First-principles data

We ran r2SCAN+rVV10 on a surface O atom (bonded to 5 La; 3.4 Å below the adsorbate-free surface's top heavy atom) beside the adsorbed product of the step O-H* + O-AlMe2* → (O)2AlMe* + CH4 (earlier: AlMe3 monomer binds at O-H and loses Me as CH4) on (0001)-oriented hexagonal La₂O₃ with a hydroxylated surface carrying 10.0 OH sites per nm² (coverage 0.83 per nm²) (remark: one of several forms of this termination; the surface is metastable, as it has a lower form; the product may have lower forms) and found that its O-La bond length (min) is 2.42 Å and its longest O-La bond distance is 2.95 Å.